Crystal & System & Theory & Remark & Result \\
\hline
the gas-phase reaction SiCl2(SMe2) → SiCl2 + Me2S & - & a collision-limit estimate on ωB97M-V//PBE0-D3(BJ) & not checked against measurements & upper-limit estimate of log10(k∞ / s⁻¹) at T = 200 °C 10.2; upper-limit estimate of log10(k∞ / s⁻¹) at T = 300 °C 11.5; upper-limit estimate of log10(k∞ / s⁻¹) at T = 400 °C 12.4 \\
Cl loss from SiH2Cl2* to form SiH2Cl* and Cl* on the Si-terminated (111) facet of C54-type TiSi2 already bearing 17.6 Ti adatoms per nm² & cell cross-section 1.36 nm^2 & rev-vdW-DF2 & this method missed its lab check on clean surfaces' barriers; the program warned about an electronic state; an adsorbed state may be short-lived; no saddle, as the path falls straight to the products; a reactant or product has no intact minimum; further bonds break past the saddle & E_max(proposed path) − E(separately adsorbed products) 4.11 eV \\
amorphous Al2O3 with 7.2 OH/nm² & tricarbonyl(trimethylenemethane)ruthenium adsorbed on a full inhibitor layer of acetylacetone (enol) (bound by Hacac + OH* → C5H7O2* + H2O; 3.6 per nm²), less one molecule per cell,, 1.11 nm² surface unit cell, gas-phase pressure of 10 Pa & transition-state theory on r2SCAN+rVV10 & not checked against measurements; one patch of a glass that a learned potential made; the slab has a lower form; with estimated vibrations & log10 of the equilibrium fractional coverage by the intact molecule at 250 °C, ignoring reactions -10.1 \\
gas-phase reaction SiMeCl3 + NH3 → SiCl3(NH2) + CH4 & - & r2SCAN-D4//PBE0-D3(BJ) & not checked against measurements; the barrier from the reactants' complex may be much higher & ΔH‡ (298 K), one step, relative to separated reactants 190.0 kJ/mol \\